First-principles data

Ca1 Mn4 Ni3 O12 (Im-3, no. 204) by DFT (r2SCAN) => calculated band gap 0.11 eV
Au4 Te3 Tl3 (P-1, no. 2) by DFT-PBEsol => total magnetic moment per atom 0.00 μB per atom
Ag1 F3 H1 (Pnma, no. 62) by DFT (r2SCAN) => energy by which FM order is favored over the best competing order -60 meV per magnetic atom
Be1 Eu2 Ni1 Si2 (P-6m2, no. 187) by DFT (r2SCAN) => G 43.9 GPa, modulus of elasticity in tension 110 GPa
Y2MnS4 (Fd-3m) by DFT (r2SCAN) => total magnetic moment per atom 0.00 μB per atom
Ba3 S6 Tm2 (R-3c, no. 167) by hybrid DFT (HSE06) (remark: 4f moments left out) => total magnetic moment per atom 0.00 μB per atom
Cs4 I2 O9 (P-6m2, no. 187), NSP calculation by DFT-PBE => density 4.50 g/cm³, cohesive energy of the solid 3.20 eV per atom
H1 Pr1 Zn1 (P4/mmm, no. 123) by DFT (r2SCAN) => density 6.76 g/cm³, N(EF) 0.328 per eV per atom
Ca1 Ni2 P2 (I4/mmm, no. 139) by r2SCAN+rVV10 => cell volume per atom 14.0 Å^3/atom
Gd2 Os9 Ta9 (I4/m, no. 87) by DFT (r2SCAN) => cell volume per atom 16.9 Å^3/atom
Mn1 P2 Sr1 (Cmme, no. 67) by DFT (r2SCAN) => cell volume per atom 21.9 Å^3/atom
O4 Rb1 Sc1 Ti1 (P2_1/m, no. 11) by r2SCAN+rVV10 => cell volume per atom 14.4 Å^3/atom
Hf3 O32 Si8 Zr5 (P2, no. 3) by DFT (r2SCAN) => density 5.49 g/cm³, signed distance to the hull of all other phases (positive above) 0 meV per atom, cohesive energy of the solid 7.09 eV per atom
C3 Hg1 K1 N3 (Cmcm, no. 63) by r2SCAN+rVV10 => cell volume per atom 18.3 Å^3/atom
La2Rh2Cd (P4/mbm) by DFT (r2SCAN) => density 8.50 g/cm³, cohesive energy of the solid 4.63 eV per atom, N(EF) 0.66 per eV per atom
Ba3SrTa2O9 (P-3m1) by TASK => calculated offset of the lowest direct gap above the band gap from the TASK meta-GGA 0.07 eV